NaGeNO (space group Pca2_1) by PBEsol => CBM effective mass 0.33 m_e
Sc3InGa4N8 (space group P1) by PBE => CBM effective mass 0.25 m_e
2H-WS2 (space group P63/mmc), sheet, 5 layers by rev-vdW-DF2 => CBM effective mass 0.56 m_e
Ag2As2S3Se3 (space group Cm) by r2SCAN (remark: doubtful) => CBM effective mass 0.17 m_e
Ti2GeO6 (space group C222) by PBE (remark: doubtful) => CBM effective mass 1.59 m_e
ScGaBiAlO6 (space group R3) by r2SCAN => CBM effective mass 0.73 m_e
H2NiO2 (space group P-3m1), sheet, 1 layer by r2SCAN+rVV10 => CBM effective mass 0.70 m_e
Li2BaSrB6S12 (space group P1) by PBE => CBM effective mass 1.71 m_e
Ga4Al2AsP5 (space group P1) by PBEsol (remark: doubtful) => CBM effective mass 0.33 m_e
Bi3SbTe6 (space group Pm), nanosheet, 2 layers by LDA => CBM effective mass 0.08 m_e
Pb2Ge6S3Se5, nanosheet by PBEsol => CBM effective mass 0.30 m_e
NaLiTaNbO6 (space group R3) by SCAN => CBM effective mass 1.31 m_e
Sc2Ge2Se3S2 (space group P-3m1) by LDA (VWN) => CBM effective mass 0.28 m_e
B3PN2 (space group Cmc2_1) by GFN1-xTB (tight binding) => CBM effective mass 1.30 m_e
molybdite (MoO3) by PBEsol => CBM effective mass 0.90 m_e
Ta3NbAs4O20 (space group Pm) by PBE (remark: doubtful) => CBM effective mass 0.87 m_e